First-principles data

At the DFT-PBEsol level, a (111)-oriented surface of cubic barium fluoride (space group Fm-3m) (14.4 Å film) shows an ionisation energy of 7.3 eV.